First-principles data

compound & space group & case & method & remark & result & experiment \\
\hline
Li2MgSnS4 & I-4 & - & LDA & - & formation energy per atom -1.2 eV per atom & - \\
Sn$_{8}$AuAg & C222 & - & GGA-PBEsol & - & density of states within about 0.2 eV of the Fermi energy 0.429 states/eV per atom & - \\
ordered Hf$_{0.5}$Zr$_{0.5}$Mo$_{2}$O$_{8}$ & C2 & +1% biaxial strain in the (001) plane & r2SCANh & - & onset of the high-absorption region (α ≥ 10/μm) 4.470 eV; R at 589 nm 15.08 %; 589 nm refractive index 2.270; 589 nm extinction coefficient 0.000; 193 nm refractive index 2.098; 193 nm extinction coefficient 1.367 & - \\
CrCoPt2 & P4/mmm & +1.5% biaxial strain in the (001) plane & r2SCAN+SOC & - & density of states within about 0.2 eV of the Fermi energy 1.090 states/eV per atom; highest spin moment of any atom 2.962 μ_B; magnitude of the largest atomic orbital magnetic moment 0.067 μ_B & - \\
ilmenite-type MgGeO$_{3}$ & - & -1% uniaxial strain along [1-100] & r²SCAN & - & strain-induced change in total energy 1.065 meV per atom; applied uniaxial stress (σ > 0 for tension) -3.190 GPa & - \\
Ba4SbAsBr2 & I-4m2 & - & PET-OMat-S (machine-learned potential) & - & wavenumber of the lowest-lying optical phonon at the Brillouin zone centre (negative if imaginary) 37.51 1/cm & - \\
C$_{22}$H$_{14}$N$_{2}$ & P2$_{1}$/c & at 2 GPa & optB86b-vdW & - & CBM effective mass 1.36 m_0 & - \\
ordered TiSe$_{2.5}$S$_{0.5}$ & Pm & - & r2SCAN+D3(BJ) & - & cell length a 5.248 Å; lattice parameter b 3.527 Å; unit-cell edge length c 9.155 Å; crystallographic density D$_{x}$ 5.169 g/cc; average nearest-neighbor distance 2.407 Å; β (conventional cell) 97.76 ° & - \\
IrMn$_{3}$ & I4/mmm & - & vdW-DF2 & - & calculated band gap 0.0 eV & IrMn3 (L12 (AuCu3 type), Pm-3m): band gap = 0 eV (metallic, no gap) \\
rutile VO2 & P42/mnm & +3% shear strain between [001] and [100] & LDA & - & density of states within about 0.2 eV of the Fermi energy 0.535 states/eV per atom; spin polarisation near the Fermi level 83.62 %; highest spin moment of any atom 1.117 μ_B & - \\
CsY2Br7 & Cmmm & - & r²SCAN & - & calculated band gap 3.4 eV & - \\
In$_{2}$CaO$_{4}$ & I4/mmm & - & rev-vdW-DF2 & without LO-TO splitting & highest Γ-point phonon frequency 676 1/cm & - \\
Cu$_{3}$Y$_{3}$CdMg$_{2}$ & Amm2 & -1.5% biaxial strain in the (001) plane & r²SCAN & - & cell length a 3.887 Å; lattice parameter b 12.70 Å; unit-cell edge length c 7.557 Å; crystallographic density D$_{x}$ 5.504 g/cc; average nearest-neighbor distance 2.794 Å; distance from yttrium to the closest atom in its first coordination shell 2.952 Å & - \\
Mo$_{3}$W$_{4}$ & I4/mmm & +1% uniaxial strain along [110] & EAM (force field) & - & atomic volume 16 Å³/atom & - \\
Co5NiCu & I4mm & - & r²SCAN & - & net spin moment 1.4 μB per atom & - \\
Co$_{6}$BSn$_{2}$ & P-62m & - & r²SCAN & - & density of states within about 0.2 eV of the Fermi energy 0.680 states/eV per atom; spin polarisation near the Fermi level -71.14 %; highest spin moment of any atom 1.481 μ_B & - \\
AlMn$_{3}$B$_{4}$ & Pmmm & - & OFR2 & - & net spin moment 0.3 μB per atom & - \\
AuNiS2 & P2/c & - & RPA@r2SCAN & doubtful: it includes the strain energy of another functional's geometry & formation energy per atom -0.2 eV per atom & - \\
Zn$_{6}$IrCaBa & P3m1 & - & HSE & - & calculated band gap 0.0 eV & - \\
GaAu$_{3}$Eu & I4mm & - & PBEsol+SOC & - & density of states within about 0.2 eV of the Fermi energy 1.194 states/eV per atom; highest spin moment of any atom 6.465 μ_B; magnitude of the largest atomic orbital magnetic moment 0.441 μ_B & - \\
ε-TiO & - & -1.5% biaxial strain in the (0001) plane & HSE03 & - & calculated band gap 0.0 eV & - \\
Ti$_{2}$Se & P6$_{3}$/mmc & - & PET-MAD-S 1.6 (machine-learned potential) & - & second-order elastic constant C$_{44}$ 83.35 GPa; Poisson's ratio ν$_{H}$ in the Hill approximation 0.245; longitudinal sound velocity v$_{l}$ (polycrystalline) 6.099 km/s; transverse sound velocity v$_{t}$ of the polycrystalline aggregate 3.542 km/s; elastic Debye temperature θ$_{D}$ 451.3 K & - \\
PdBaC$_{2}$O$_{6}$ & R-3m & - & r2SCAN-L & - & density of states within about 0.2 eV of the Fermi energy 0.251 states/eV per atom & - \\
Pt$_{4}$Cu$_{3}$Co & P4/mmm & - & GGA-PBEsol & - & net spin moment 0.3 μB per atom & - \\
H$_{2}$Cd$_{2}$O$_{3}$ & P-3m1 & - & rev-vdW-DF2 & - & cell length a 3.450 Å; unit-cell edge length c 7.676 Å; crystallographic density D$_{x}$ 5.767 g/cc; average nearest-neighbor distance 1.559 Å & - \\
PtLi$_{3}$NaO$_{4}$ & P1 & Cm order with 54% unlike pairs & r2SCAN+rVV10 & - & atomic volume 11 Å³/atom & - \\
PbCsBr$_{3}$ & P4/mbm & -1.2% biaxial strain in the (001) plane & r²SCAN & - & CBM effective mass 0.25 m_0 & - \\
Fe3Co4Pd3 & P3m1 & - & EAM (force field) & - & B$_{0}$ 153 GPa & - \\
BiIn$_{2}$LaSe$_{4}$ & P2/m & - & LAK & - & formation energy per atom -1.0 eV per atom & - \\
pyrochlore Mo$_{2}$Y$_{2}$O$_{7}$ & - & at 5 GPa & r²SCAN & - & density of states within about 0.4 eV of the Fermi energy 0.217 states/eV per atom; spin polarisation near the Fermi level 99.93 %; highest spin moment of any atom 1.755 μ_B & - \\
V2RhNi8 & C2/m & - & v2-sregTM & - & density of states within about 0.4 eV of the Fermi energy 1.164 states/eV per atom & - \\
CoScF$_{6}$ & R-3 & - & GGA-PBEsol & - & net spin moment 0.5 μB per atom & - \\